compound	system	functional	remark	result
W (110), bare	bis(cyclopentadienyl)dimethylhafnium adsorbed on a full inhibitor layer of bis(dimethylamino)dimethylsilane (bound by SiMe2(NMe2)2 → SiC4H12N* + C2H6N*; 1.3 per nm²), less one molecule per cell,, A = 1.48 nm², P = 10 Pa	transition-state theory on optB88-vdW//r2SCAN+rVV10	not checked against measurements; with estimated vibrations	log₁₀ of the equilibrium fractional surface coverage of the undissociated molecule at 250 °C, reactions excluded -0.4
Cu2O(100) with 5.6 bridging OH/nm² (model of native copper oxide)	bis(ethylcyclopentadienyl)ruthenium adsorbed on a full inhibitor layer of butylphosphonic acid (bound by BuPO3H2 + OH* → PC4H10O3* + H2O; 5.6 per nm²), less one molecule per cell,, A = 1.43 nm², P = 10 Pa	transition-state theory on optB88-vdW//r2SCAN+rVV10	not checked against measurements; the reference layer relaxed to a lower form; with estimated vibrations	log₁₀ of the equilibrium fractional surface coverage of the undissociated molecule at 250 °C, reactions excluded -5.7
OH-terminated amorphous SiO2 (4.1 OH nm⁻²)	methoxo(methyl)bis(methylcyclopentadienyl)hafnium adsorbed on a full inhibitor layer of (dimethylamino)trimethylsilane (bound by SiMe3(NMe2) + H* → SiC3H9* + C2H7N; 2.8 per nm²), less one molecule per cell,, A = 1.45 nm², P = 10 Pa	transition-state theory on r2SCAN+rVV10	not checked against measurements; one patch of a glass that a learned potential made; the slab has a lower form; with estimated vibrations	log₁₀ of the equilibrium fractional surface coverage of the undissociated molecule at 250 °C, reactions excluded -6.2
TiN(111) capped with a complete F layer in place of the next N layer	HfCl4 adsorbed, A = 0.93 nm², P = 10 Pa	transition-state theory on rev-vdW-DF2//r2SCAN+rVV10	not checked against measurements	log₁₀ of the equilibrium fractional surface coverage of the undissociated molecule at 250 °C, reactions excluded -9.9
amorphous Si3N4 surface with 4.3 NH2 nm⁻² and 4.3 NH nm⁻²	RuO4 adsorbed on a full inhibitor layer of benzenethiol (bound by PhSH + NH2* → C6H5S* + NH3; 3.4 per nm²), less one molecule per cell,, A = 1.16 nm², P = 10 Pa	transition-state theory on optB88-vdW//r2SCAN+rVV10	not checked against measurements; one patch of a glass that a learned potential made; the slab has a lower form; with estimated vibrations	log₁₀ of the equilibrium fractional surface coverage of the undissociated molecule at 250 °C, reactions excluded -6.5
bare Ru(0001)	HfI4 adsorbed on a full inhibitor layer of pyridine (bound by pyridine → pyridine*; 2.5 per nm²), less one molecule per cell,, 1.57 nm² cell, gas at 10 Pa	transition-state theory on r2SCAN+rVV10	not checked against measurements; the inhibitors move aside, over an unknown barrier; with estimated vibrations	log₁₀ of the equilibrium fractional surface coverage of the undissociated molecule at 250 °C, reactions excluded 0.0
OH-terminated amorphous Al2O3 (7.2 OH nm⁻²)	MoCl5 adsorbed on a full inhibitor layer of dichlorodimethylsilane (bound by SiMe2Cl2 + H* → SiC2H6Cl* + HCl; 3.6 per nm²), less one molecule per cell,, A = 1.11 nm², P = 10 Pa	transition-state theory on optB88-vdW//r2SCAN+rVV10	not checked against measurements; one patch of a glass that a learned potential made; the slab has a lower form; with estimated vibrations	log₁₀ of the equilibrium fractional surface coverage of the undissociated molecule at 400 °C, reactions excluded -7.0
hydroxylated monoclinic ZrO2(-111), with 4.5 bridging OH per nm²	HfCl4 adsorbed on a full inhibitor layer of butanal (bound by butanal + H* → C4H9O*; 3.0 per nm²), 1.33 nm² cell, gas at 10 Pa	transition-state theory on ωB97M-V//r2SCAN+rVV10	not checked against measurements; with estimated vibrations	log₁₀ of the equilibrium fractional surface coverage of the undissociated molecule at 250 °C, reactions excluded 0.0
OH-terminated amorphous TiO2 (4.1 OH nm⁻²)	MoO2Cl2 adsorbed on a full inhibitor layer of butanethiol (bound by BuSH + OH* → C4H9S* + H2O; 2.7 per nm²), less one molecule per cell,, A = 1.46 nm², P = 10 Pa	transition-state theory on r2SCAN+rVV10	not checked against measurements; one patch of a glass that a learned potential made; with estimated vibrations	log₁₀ of the equilibrium fractional surface coverage of the undissociated molecule at 400 °C, reactions excluded -2.4
model of the native oxide film on cobalt, wurtzite CoO(0001) with bridging OH at a surface density of 5.7 nm⁻²	HfCl4 adsorbed on a full inhibitor layer of aniline (bound by aniline + OH* → C6H6N* + H2O; 3.6 per nm²), A = 1.40 nm², P = 10 Pa	transition-state theory on rev-vdW-DF2//r2SCAN+rVV10	not checked against measurements; this method nearly closes the oxide's gap; with estimated vibrations	log₁₀ of the equilibrium fractional surface coverage of the undissociated molecule at 250 °C, reactions excluded 0.0
Si(100)-(2×1), with one H on each dimer atom	SiH3(NSi2H6) adsorbed, 1.18 nm² cell, gas at 10 Pa	transition-state theory on ωB97M-V//r2SCAN+rVV10	not checked against measurements	log₁₀ of the equilibrium fractional surface coverage of the undissociated molecule at 250 °C, reactions excluded -8.1
bare Cu(111)	tetrakis(dimethylamido)hafnium adsorbed on a full inhibitor layer of butanethiol (bound by BuSH → C4H9S* + ½ H2; 6.1 per nm²), less one molecule per cell,, 1.48 nm² cell, gas at 10 Pa	transition-state theory on r2SCAN+rVV10	not checked against measurements; with estimated vibrations	log₁₀ of the equilibrium fractional surface coverage of the undissociated molecule at 250 °C, reactions excluded -9.4